sodium thallium nickel chloride (NaTlNiCl6) [P-31c]; r2SCAN+U+rVV10; per-atom electron population of the occupied Tl(6s) states: 1.0; occupied Tl 6s band center relative to the valence band maximum: -5.82 eV; per-atom electron population of the occupied Tl(6p) states: 1.3; per-atom electron population of the occupied Ni(3d) states: 8.3; occupied Ni 3d band center relative to the valence band maximum: -2.77 eV; per-atom electron population of the occupied Cl(3p) states: 5.5
Nb6MoRu intermetallic [Pm-3], 99Ru Mössbauer spectrum; r²SCAN; Ru Mössbauer shift δ (w.r.t. Ru metal): 0.12 mm/s; eQV_zz(Ru): 0.00 mm/s